DFT results

compound & symmetry & system & theory & frequency at 50% cumulative lattice thermal conductivity for 100 nm grains [cm⁻¹] & frequency at 90% cumulative lattice thermal conductivity for 100 nm grains [cm⁻¹] \\
\hline
NiPtF6 & R-3 & 300 K & r2SCAN+U & 73 & 188 \\
Sr2Re6S11 & R-3c & 300 K & r2SCAN & 36 & 158 \\
ordered GeSe0.875S0.125 & P-1 & 300 K & r2SCAN+rVV10 & 45 & 91 \\
MoO3 & Pc & at 300 K & r2SCAN & 92 & 304 \\
Mn3Al2Si3O12 & Ia-3d & 600 K & r2SCAN+U & 72 & 451 \\
Ca2Nb2O7 & P-1 & at 300 K & r2SCAN & 66 & 285 \\
BaZn3Sn4O12 & Im-3 & at 300 K & r2SCAN & 95 & 245 \\
Cu2HgSnSe4 & Pmn21 & at 300 K & r2SCAN+rVV10 & 34 & 94 \\
BiInTe & Pnma & 300 K & r2SCAN+rVV10 & 31 & 55 \\
Ca3YAs3 & P2_13 & 300 K & r2SCAN & 60 & 174 \\
CsGdP4O12 & P2_1/c & 600 K & r2SCAN & 56 & 784 \\
Ca2MgFe(CO3)4 & P-1 & 300 K & r2SCAN+U & 86 & 211 \\
Ca3BiN & P63/mmc & at 600 K & r2SCAN+rVV10 & 84 & 299 \\
Hf2ZrPt4Sb4 & I-42m & 300 K & r2SCAN & 56 & 133 \\
CoMn4O8 & C2/m & 300 K & r2SCAN+U & 123 & 334 \\
BaCrS2 & P4/nmm & 300 K & r2SCAN & 68 & 222 \\
GaCrGeO6 & P4_2nm & 300 K & r2SCAN+U & 132 & 279 \\
BaGaAlS4 & P4/nbm & 600 K & r2SCAN+rVV10 & 80 & 208 \\
Mg2ZnO3 & Cc & 300 K & r2SCAN & 106 & 277 \\
CaN & C2/m & 300 K & r2SCAN & 112 & 255 \\
M-type ErTaO4 & - & 600 K & r2SCAN & 83 & 416 \\
Rb2CeSc2S6 & C2/m & 300 K & r2SCAN+rVV10 & 60 & 187 \\
Zn2P2Se6 & R-3 & 300 K & r2SCAN+rVV10 & 36 & 139 \\
spinel MnRh2O4 & - & 300 K & r2SCAN+U & 124 & 251 \\